{"compound": "Co7Pt", "space_group": "P-6m2", "method": "r2SCAN", "magnetic moment [μB/atom]": 1.63}
{"compound": "Hf6PtSn", "space_group": "P-3", "method": "PBEsol", "ΔHf [eV per atom]": -0.45}